Calculated properties

Formula; Case; Functional; Remark; Electron potential energy in vacuum outside the positive polar surface minus that outside the negative one [eV]
Pca2_1 HfO2 (101) slab in vacuum (8 cation layers); polar axis ∥ c, 3 O removed and 3 NH put in instead at each surface of a 36 Å² cell; r²SCAN on r²SCAN+rVV10 geometries; "not checked against measurements; it may have no barrier to the lower form; sensitive to the arrangement of H; only metastable"; -1.86